Computed values

DFT-r2SCAN gives S_Se (site 1 of 2) in Y4AsSe3 in I4/mmm (1 in 12) a cell length a of 5.755 angstrom, a lattice parameter c of 11.55 angstrom, a ⟨d⟩ from the doped site to its 6 NNs of 2.836 angstrom and a change in average atomic volume of -0.724 %. DFT-r2SCAN gives SrCa2Pt9 in C2/m a cell length a of 9.384 angstrom, a unit-cell parameter b of 5.419 angstrom and a lattice parameter c of 9.330 angstrom. DFT-r2SCAN gives VW2Si6 in I4/mmm a cell length a of 3.181 angstrom, a lattice parameter c of 23.36 angstrom, a ρ_calc of 8.248 g/cm^3, a mean nearest-neighbour distance of 2.549 angstrom and a minimum nearest-neighbour distance of 2.472 angstrom. DFT-r2SCAN gives S substituting for As (site 2 of 5) in InAl5As5Sb in Pm (1 in 20) a cell length a of 5.781 angstrom, a unit-cell parameter b of 4.116 angstrom, a lattice parameter c of 12.40 angstrom, a ⟨d⟩ from the doped site to its 4 NNs of 2.551 angstrom and a change in average atomic volume of -0.464 %. DFT-r2SCAN gives In_Ta in A15 Ta3Sn (1 in 24) a cell length a of 5.306 angstrom, a ⟨d⟩ from the doped site to its 14 NNs of 3.140 angstrom and a change in average atomic volume of 0.733 %. DFT-HSE06 gives I_S (site 3 of 3) in CaPS3 in P21/c (1 in 24) a cell length a of 6.618 angstrom, a unit-cell parameter b of 7.416 angstrom, a lattice parameter c of 11.17 angstrom, a d_avg (doped site to nearest atom) of 2.864 angstrom and a change in average atomic volume of 3.462 %. r²SCAN+rVV10 gives WMo2VTe8 in P1 a cell length a of 3.549 angstrom, a unit-cell parameter b of 6.178 angstrom and a lattice parameter c of 14.52 angstrom. DFT-HSE06 predicts that LaSnO2Br in Fmm2 has a cell length a of 5.667 angstrom, a unit-cell parameter b of 17.09 angstrom, a lattice parameter c of 12.36 angstrom, a ρ_calc of 6.150 g/cm^3, a mean nearest-neighbour distance of 2.483 angstrom and a mean bond length at the La site for 4-fold coordination of 2.378 angstrom.